crystal  case  method  remark  result
gaseous ZnEt(OtBu)  name: (tert-butoxo)(ethyl)zinc  G0W0@ωB97X-D3(BJ)//ωB97X-D3(BJ)  not checked against measurements  vertical ionization energy from occupied level 20 (counted from the HOMO, degenerate levels as one) 24.5 eV; vertical ionization energy from occupied level 21 (counted from the HOMO, degenerate levels as one) 29.4 eV
gaseous SnCl3(NC4H8)  name: trichloro(pyrrolidino)tin  G0W0@ωB97X-D3(BJ)//ωB97X-D3(BJ)  not checked against measurements  vertical ionization energy from occupied level 20 (counted from the HOMO, degenerate levels as one) 24.9 eV; vertical ionization energy from occupied level 21 (counted from the HOMO, degenerate levels as one) 25.6 eV; vertical ionization energy from occupied level 22 (counted from the HOMO, degenerate levels as one) 28.5 eV
gaseous AlMe2(dmae)  name: (2-dimethylaminoethoxo)dimethylaluminium  G0W0@ωB97X-D3(BJ)//ωB97X-D3(BJ)  not checked against measurements  vertical ionization energy from occupied level 20 (counted from the HOMO, degenerate levels as one) 24.2 eV; vertical ionization energy from occupied level 21 (counted from the HOMO, degenerate levels as one) 29.4 eV; vertical ionization energy from occupied level 22 (counted from the HOMO, degenerate levels as one) 30.2 eV